Calculations on V3Al2O6 (C2/m) with r2SCAN+U (remark: the magnetic order is undecided) yield a max. atomic moment of 2.07 μ_B, a net magnetization of 0.00 T and an energy by which FM order is favored over the best competing order of -360 meV per magnetic atom.

With DFT (r2SCAN), we obtain for BeNi4Mn2Ba2SiAs4 (I4/mmm) a max. atomic moment of 3.79 μ_B, a net magnetization of 0.00 T, a magnitude of the spin polarisation P at the Fermi energy of 0.00 % and an energy by which FM order is favored over the best competing order of -471 meV per magnetic atom.